HISS predicts that the O-site F dopant in amorphous InGaZnO (In/Ga/Zn = 2/2/1) (O site whose first coordination shell was In, Zn, In and In at 2.12, 2.13, 2.19 and 2.25 Å, respectively) (remark: a learned potential made the glass; not checked against measurements; one site in one model; includes a lasting rearrangement of the glass) has a (1+/1−) charge transition level below the CBM of -0.74 eV. r2SCAN+rVV10 predicts that AlN (wurtzite), Ca content 8.33% and Ti content 8.33% of cation sites ((0001) film, +3% biaxial strain, one Al₄₀Ca₄Ti₄N₄₈ SQS) (remark: this method missed its lab check) has an electromechanical coupling coefficient k_t² of 20.3 %. r2SCAN + SOC gives NbRuP [Pnma] (r²SCAN meta-GGA geometry, axes labelled c, a, b from longest to shortest) a mean Fermi velocity v_F of 3.12 ×10⁵ m/s. HSE predicts that a near-interface N dangling bond back-bonded to three Ga for SiO₂ on polar Al₀.₂₅Ga₀.₇₅N faces (1.1 Å deep in Al₀.₂₅Ga₀.₇₅N, interface 2, N-face (0001̄) Al₀.₂₅Ga₀.₇₅N/SiO₂) (remark: one site in one model) has a total spin magnetization in charge state 0 of 1 μB, a length of the shortest bond formed by the N atom, with Ga, charge state 0 of 1.911 Å, an intrinsic atomic orbital (IAO) partial charge of N in charge state 0 of -0.56 e and a max. Hirshfeld spin per atom (N, q = 0) of 0.76 μB. r²SCAN predicts that an extra In atom in porous organosilicate glass (SiCOH) with two methyl groups to three Si (charge state +2, ground-state site in each structural model, averaged over models) (remark: the glass is a bond-switching model) has a Bader charge of In of 1.46 e and a total magnetic moment of 1 μB. HSE06 ΔSCF predicts that an O atom (bonded to 2 Si at 1.61 to 1.69 Å with an angle of 157°; 1.7 Å from the defect's centre; 0.1 Å into the amorphous SiO2 from the Si0.75Ge0.25/SiO2 interface at the channel's lower face) at a Si dangling bond (backed by two Ge and one O) (charge -1; at the Si0.75Ge0.25/SiO2 interface at the channel's lower face) in a stack of HfO₂/SiO₂/Si₀.₇₅Ge₀.₂₅(001) (channel strained to Si) (remark: atoms' shifts narrowly missed their lab check; one small model of the interface; the alloy is an ordered stand-in) has a change in the same atom's O 1s binding energy on introducing the defect of -1.04 eV. GGA-PBEsol gives Ru on Ir's site at the 1/2⟨110⟩ edge dislocation in Ir [Fm-3m] (Burgers vector 1/2⟨110⟩, line along ⟨112⟩, glide plane (111), one defect per 9.4 Å of line) a bulk value of the shortest Ru bond length of 2.7 Å and a Löwdin atomic charge on Ru (bulk) of 0.12 e. HISS gives N_O in amorphous Ga-Zn oxide (Ga:Zn = 5:1) (O site, first coordination shell in the undefected structure: 3 Ga at 1.85, 1.85, 1.89 Å) (remark: a learned potential made the glass; not checked against measurements, and a related check on crystals missed; one site in one model) a reaction energy E_r for occupying the vacant O site from ½N₂ (charge state going from 0 to -1, electron chemical potential at the CBM, negative if downhill) of -1.34 eV and a reaction energy E_r for occupying the vacant O site from ½N₂ (charge state going from +2 to -1, electron chemical potential at the CBM, negative if downhill) of -2.24 eV. r2SCAN with HSE06 band edges predicts that Cu on Al's site in CuAu-ordered GaAlAs2 [P-4m2] (an ordered alloy, with the pure elements as reservoirs) (remark: not checked against measurements) has a defect formation energy E^f for a mid-gap Fermi level of 2.08 eV and a lowest-formation-energy charge state at midgap of -1 e. r²SCAN predicts that wz-GaN with a cation-site Sb concentration of 4.17% (zero pressure, one Ga₄₆Sb₂N₄₈ SQS) (remark: the same calculation in HSE06 missed its lab check) has a computed electronic band gap (counting any defect levels) of 0.96 eV. r²SCAN gives Ni2Ga3 [P-3m1] (remark: not checked against measurements) a (ρ₀λ)_a, constant mean free path of 11.7 ×10⁻¹⁶ Ω m², a ρ₀λ product along c (constant mean free path approximation) of 18.5 ×10⁻¹⁶ Ω m² and a directionally averaged resistivity–mean free path product, constant-λ approximation of 13.3 ×10⁻¹⁶ Ω m². r²SCAN predicts that a Pb_Bi center in ferroelectric SrBi₂Ta₂O₉ (remark: this charge state isn't settled) has a Bader charge of the Pb atom in charge state +1 of 2.09 e. LAK on r2SCAN geometries gives an In atom (bonded to 5 O at 2.04 to 2.24 Å) in amorphous InGaZnO4 of low density (4.75 g/cm³) (defect-free, quenched sample 8) (remark: such values missed their lab check, which had only other elements; a learned potential made the glass) a ¹¹⁵In quadrupole coupling C_Q (eQV_zz/h) of -99 MHz. transition-state theory on ωB97M-V//r2SCAN+rVV10 predicts that the reaction Mo(CO)6 → Mo(CO)5* + CO at a full inhibitor layer of 1-octanethiol (bound by OctSH + OH* → C8H17S* + H2O; 4.5 per nm²), less one molecule per cell, on a-Al₂O₃ with an OH site density of 7.2 sites/nm² (lateral cell area 1.11 nm², under 10 Pa of gas) (remark: not checked against measurements; from a constrained structure, not a true saddle; one patch of a glass that a learned potential made; the final products' energy is unknown; the slab has a lower form; with estimated vibrations) has a log₁₀ of the net reaction rate per surface site (s⁻¹) at 150 °C, side reactions ignored of -49.3, a log₁₀ of the net reaction rate per surface site (s⁻¹) at 250 °C, side reactions ignored of -40.0 and a log₁₀ of the net reaction rate per surface site (s⁻¹) at 350 °C, side reactions ignored of -33.6. HSE06 on r2SCAN+rVV10 geometries predicts that a slab model of the orthorhombic Pca21 Hf₀.₅Zr₀.₅O₂ (011) surface (free-standing, 4 cation layers) (c-axis polarization, alternating hafnium and zirconium planes, uncovered surfaces) (remark: not checked against measurements; it may have no barrier to the lower form; only metastable; the k-mesh can miss a band edge) has an ionisation energy of the positively polarised face of 6.47 eV, an ionization energy (IE) at the face with negative polarization charge of 7.01 eV, an electron affinity E_vac − E_C on the side with positive bound polarization charge of 1.53 eV, an electron affinity χ of the negatively poled surface of 2.07 eV and a computed electronic band gap (counting any surface states) of 4.95 eV. r2SCAN+rVV10 gives tetragonal (P42/nmc) Hf0.5Zr0.5O2 with Cr on 6.25% of the cation sites and compensating vacancies on 1.56% of the O sites (stress-free, one quasi-random Hf15Zr15Cr2O63 cell) (remark: the tetragonal cell is distorted, and is tetragonal only on average) an effective coordination number of Cr of 5.4, an average first-shell bond length of Cr of 1.982 Å, an effective coordination number of Hf of 6.5, an average first-shell bond length of Hf of 2.124 Å, an effective coordination number of Zr of 6.7 and an average first-shell bond length of Zr of 2.149 Å. r2SCAN+rVV10 predicts that an O atom (in C3H2CoNO4; bonded to N, and to 2 Ru of the surface) of reacted Co(CO)3(NO) (turned into C3HCoNO4 (with H from the slab, on H and Ru)) on ruthenium (0001) bearing a complete H adlayer in the fcc positions (at a coverage of 0.99/nm²) (remark: other products may be lower) has an O-N bond distance of 1.41 Å, a length of the shortest bond from oxygen to surface ruthenium of 2.15 Å, a longest O–Ru bond length to the surface of 2.21 Å and a vertical position with respect to the top non-H surface atom prior to adsorption of 1.8 Å. ωB97X-D3(BJ) gives gaseous TiOF2⁻ (doublet, anion of: difluorooxotitanium) a Ti–O distance of 1.661 Å, a central atom–ligand distance d(Ti–F) of 1.887 Å, an angle between two Ti–F bonds of 120 deg and a F–Ti–O valence angle of 120 deg. PBEsol ΔSCF on r2SCAN+rVV10 geometries gives a Ti atom (in C8H23N4Ti; bonded to H and 4 N) of reacted Ti(NMe2)4 (split into C8H23N4Ti (on W) and H (on W)) on bare W(110) (coverage 0.88 per nm²) (remark: not checked against measurements; other products may be lower; less sure for a transition metal in a compound) a core-level Ti 2p3/2 binding-energy shift (relative to Ti bonded to 4 N in gaseous Ti(NMe2)4, after adding the adsorbate-free surface's work function) of -0.56 eV. HSE06//r2SCAN+rVV10 predicts that the reaction OH(surface) + HF(g) → F(surface) + H2O(g) on hydroxylated anatase TiO₂(001) (4.7 terminal OH nm⁻²) after exchange of 4.7 OH nm⁻² for F (1.28 nm² surface cell) (remark: not checked against measurements) has a mean energy change of the reaction on going from zero to this coverage of -0.36 eV and a mean energy of reaction for raising the coverage from 3.1 per nm² to this value of -0.24 eV. r²SCAN gives N_O in amorphous Ga-Zn oxide (Ga:Zn = 1:2) (fourfold O site in the pristine host with Ga at 1.92 Å and Zn at 1.96, 1.99 and 2.09 Å, E_F = E_C, ½N₂ and ½O₂ as references) (remark: a learned potential made the glass; not checked against measurements, and a related check on crystals missed; a single hole may be bound too weakly; one site in one model) a defect formation energy E^f[X^q] for q = 0 of 4.34 eV. r2SCAN+rVV10 gives the reaction PH2* → PH* + H* (decomposition of an adsorbed fragment; the group's H moves to a surface Si atom that is two bonds from its site, and its P atom bonds to a surface Ge atom that is two bonds from its site) at the two atoms of one dimer (Si-PH2 and Si-H) on otherwise clean Si(001)-2×1 with one Ge atom in the nearest like top site not bonded to the site (2.36 nm² surface cell) (remark: this method missed its lab check on barriers; a bare dimer is flat rather than buckled in some state; a spin crossing wasn't calculated; its electronic state is in doubt) a reverse barrier height E_b,rev of 0.95 eV. ωB97M-V//ωB97X-D3(BJ) predicts that the gas-phase dissociative electron attachment e⁻ + Zr(vinyl)(OMe)3 → Zr(OMe)3 + C2H3⁻ (remark: not checked against measurements) has a thermochemical onset at 0 K of 2.74 eV. r2SCAN+rVV10 predicts that an O atom (bonded to H and N) of gaseous nitric acid (HNO3) (isolated molecule) has an O-H bond distance of 0.97 Å and an O-N bond distance of 1.42 Å.